Calculated properties

Calculations on Co₂ZnGe₂ (space group P3̄m1) with DFT (r2SCAN) yield an average volume per atom of 13 Å³/atom.

With DFT-PBEsol, we obtain for Hf₂Ta₂C₃As (space group P6₃/mmc) a shear modulus G of 154 GPa and an elastic modulus (E) of 382 GPa.

Calculations on ordered Cd₀.₅Zn₀.₅BeO₂ (space group Pc) with a search for surface states (r²SCAN) yield a calculated total extent of surface states into the band gap of 0.22 eV, a calculated intrusion of filled surface bands into the bulk gap of 0.12 eV and a calculated intrusion of empty surface bands into the bulk gap of 0.10 eV.

With DFT (r2SCAN), we obtain for the (0001) Lu₂TlB₃ surface (space group P3̄m1) (remark: on the Lu side of (0001), nearest to Lu) a r²SCAN barrier height Eb for dissociative chemisorption of gaseous H₂ of 0.2 eV and an ETS for H₂ dissociation in r2SCAN of 0.20 eV.